Calculated properties

At the GGA-PBEsol level, BaAl$_{2}$SiSe$_{6}$ [P1] (+2.4% biaxial strain in the (010) plane, other dimensions held) shows an elastic strain energy of 5.926 meV per atom and an average in-plane normal stress (+ tensile, − compressive) of 1.413 GPa.